diamond cubic Si (space group Fd-3m), interstitial H next to interstitial O, charge 0, spin 1/2, about Cs symmetry, nucleus: Si with 4 Si at 2.35 to 2.36 Å, 5.68 Å from the atom with the most spin, mean of 2 alike; DD-PBE0 on HSE06 geometries (remark: this charge is never the stable one; probably depends on the cell's size); net spin on the atom (in its Voronoi cell): 0.017 electrons
4H-SiC, complex formed by a substitutional P impurity at the Si site and a C interstitial, 4H polytype, charge 0, spin 1/2, on the hexagonal site of Si, about Cs symmetry, nucleus: P with 4 C at 1.67 to 1.82 Å, part of the defect, 1.67 Å from the atom with the most spin; r2SCAN on HSE06 geometries; net spin on the atom (in its Voronoi cell): 0.035 electrons